Simulation summary

When a film of Sr2Nb5O9(001) on Cu2O(110) is calculated with r2SCAN+rVV10 (remark: this method failed a lab check: work of separation), the work of separation (WoS) is 1.51 J/m2.
We ran r2SCAN+rVV10 on a film of Rb2Te(110) on Y3Al5O12(110) and found that its work of separation (WoS) is 0.77 J/m2 and its dipole potential step across the interface is -0.85 eV.
When Ia-3d Y3Al5O12(110) on Fm-3m LuN(100) is calculated with r2SCAN+rVV10, the work of separation (WoS) is 1.72 J/m2 and the dipole potential step across the interface is 0.46 eV.
We ran r2SCAN+rVV10 on a film of Cu3TaSe4(100) on SnO(001) and found that its work of separation (WoS) is 0.50 J/m2.
When the Cd(0001)–C(0001) (graphite structure) interface is calculated with r2SCAN+rVV10 (remark: this method failed its lab check), the interfacial cleavage energy is 0.45 J/m2 and the W_adh (upper limit 2 × metal surface energy) is 0.45 J/m2.
When a film of TaIr3(100) on TaP(001) is calculated with r2SCAN+rVV10 (remark: the work of separation and contact potential missed their lab checks), the work of separation (WoS) is 4.36 J/m2 and the contact potential across the interface is 0.66 eV.
When a film of Cu3Al(001) on NbP(001) is calculated with r2SCAN+rVV10 (remark: the work of separation and contact potential missed their lab checks), the work of separation (WoS) is 2.20 J/m2 and the contact potential across the interface is 0.32 eV.
When a film of Ca2Sn(101) on Ga3PO7(11-20) is calculated with r2SCAN+rVV10, the work of separation (WoS) is 2.65 J/m2 and the dipole potential step across the interface is -0.81 eV.
We ran r2SCAN+rVV10 on P63/mmc Zr(10-11) on Ia-3d Y3Al5O12(110) (remark: this method failed a lab check: work of separation) and found that its work of separation (WoS) is 2.41 J/m2.
We ran r2SCAN+rVV10 on Pm-3m ZrIr3(111) on P3121 GeO2(10-10) (remark: this method failed a lab check: work of separation) and found that its work of separation (WoS) is 2.73 J/m2.
We ran r2SCAN+rVV10 on a film of LaCuOS(001) on BaHBr(001) and found that its work of separation (WoS) is 0.33 J/m2.
We ran r2SCAN+rVV10 on a film of Bi4Ge3O12(110) on SrMg2N2(10-11) and found that its work of separation (WoS) is 1.51 J/m2 and its dipole potential step across the interface is 1.74 eV.
We ran r2SCAN+rVV10 on P-62m Pd2Si(10-10) on Im-3m Nb(110) and found that its work of separation (WoS) is 3.81 J/m2, its d_min (film–substrate) is 2.56 Å and its contact potential across the interface is 0.12 eV.
When R3c BiAlO3(11-20) on F-43m AlP(110) is calculated with r2SCAN+rVV10, the work of separation (WoS) is 2.09 J/m2.
We ran r2SCAN+rVV10 on a film of Ta2C(10-10) on NbP(001) (remark: the work of separation and contact potential missed their lab checks) and found that its work of separation (WoS) is 3.76 J/m2 and its contact potential across the interface is 0.61 eV.
We ran r2SCAN+rVV10 on I4/mmm TiAl3(112) on P63/mmc AuSn(0001) and found that its work of separation (WoS) is 2.24 J/m2.
When a film of IrGe4(0001) on rhombohedral MoS2(0001) is calculated with r2SCAN+rVV10 (remark: this method failed a lab check: work of separation), the work of separation (WoS) is 0.46 J/m2.
We ran r2SCAN+rVV10 on a film of SiO2(101) [I-42d] on NaNO3(0001) and found that its work of separation (WoS) is 0.81 J/m2 and its dipole potential step across the interface is -0.11 eV.
When a film of FeB(001) on Sb2Te(0001) is calculated with r2SCAN+rVV10, the work of separation (WoS) is 1.25 J/m2, the d_min (film–substrate) is 2.31 Å and the contact potential across the interface is 0.39 eV.
We ran r2SCAN+rVV10 on a film of Nb2GaC(0001) on trigonal SiO2(10-10) (remark: this method failed a lab check: work of separation) and found that its work of separation (WoS) is 2.86 J/m2.
When a film of InSe(0001) [P-6m2] on cubic C(110) is calculated with r2SCAN+rVV10, the work of separation (WoS) is 0.34 J/m2 and the dipole potential step across the interface is 0.03 eV.
When a film of SrSn(010) on CuS(0001) is calculated with r2SCAN+rVV10, the work of separation (WoS) is 1.64 J/m2, the d_min (film–substrate) is 2.72 Å and the contact potential across the interface is -3.65 eV.
When P-62m Pd2Si(11-21) on Cmc21 Si2N2O(100) is calculated with r2SCAN+rVV10 (remark: this method failed a lab check: work of separation), the work of separation (WoS) is 1.92 J/m2.
We ran r2SCAN+rVV10 on Pm-3m ZrRu(100) on Ia-3 In2O3(100) (remark: this method failed a lab check: work of separation) and found that its work of separation (WoS) is 3.70 J/m2.